DFT-PBE gives MgNiCr4O8 in F-43m (+1.2% biaxial strain in the (111) plane) a largest local magnetic moment (spin contribution) of 2.744 μB.